Calculated properties

r2SCAN gives Ag2SiS3 (space group P21/c, #14) a density of 4.38 g/cm³, an energy above competing phases of 3 meV/atom and a cohesive energy of 3.67 eV/atom. In the lab, it shows a density of 4.3988 g/cm³ (monoclinic, calculated from X-ray cell).
r2SCAN+U predicts that MnCrTiP3O12 (space group R3c, #161) has a bulk modulus of 147 GPa.
PBEsol, with HSE06's band energies predicts that WS2 (space group R3m, #160) has a momentum relaxation time of holes of 250 fs, a hole mobility along c, where the crystal is tetragonal, trigonal or hexagonal of 440 cm²/(V s), a hole mobility from full matrix elements, along the best axis of 1000 cm²/(V s), a size of the Seebeck coefficient with 10¹⁸ holes per cm³, by that model of 380 μV/K, a holes' density-of-states mass on HSE06's bands of 0.53 mₑ and an electron mobility in the basal plane, where the crystal is tetragonal, trigonal or hexagonal of 1400 cm²/(V s).
r2SCAN predicts that SnPd5Mg2 (space group Pbam, #55) has a width of the hyperbolic range of photon energy of 0.00 eV, a chroma C* of 5, a lightness L* of 84, a redness a* of 1, a yellowness b* of 5 and a least plasma energy over polarisations of 3.68 eV.
G0W0@r2SCAN gives Mn3Ga2O8 (space group C2/m) (start: r²SCAN) a band gap by G0W0 from r2SCAN of 2.68 eV, a least direct gap within one spin by G0W0 from r2SCAN of 2.73 eV, a splitting of the conduction edge between the spins by G0W0 from r2SCAN of 0.00 eV and a splitting of the valence edge between the spins by G0W0 from r2SCAN of 0.00 eV.
r2SCAN predicts that Al3CoO6 (space group R3, #146) has a bulk modulus of 259 GPa.
r2SCAN, from the Fermi surface predicts that Cu5GeP (space group P4/mmm, #123) has a mean plasma frequency of 6.04 eV.
r2SCAN+rVV10 predicts that In4S3 (space group Pnnm, #58) has a bulk modulus of 36 GPa.